Simulation summary

am-HfO2 with a surface OH concentration of 6.7 per nm², surface O atom (bonded to 3 Hf; 3.8 Å below the adsorbate-free surface's top heavy atom) beside intact adsorbed MoOCl4, adsorbed at an areal density of 0.84/nm²
functional: r2SCAN+rVV10
remark: one small patch, and a learned potential made the glass; at best metastable, as a reacted form is lower; a bond of the surface opens
shortest O–Hf bond length: 1.97 Å
distance from O to its farthest bonded Hf neighbor: 2.23 Å